chlorine substituting for tungsten at the (211) twin boundary in C11b WSi2, one solute atom per 0.85 nm² by RPBE (remark: not checked against measurements; the solute relaxes over 1 Å off that site) → E_seg,min (from a substitutional site in bulk WSi2, negative if bound) -2.07 eV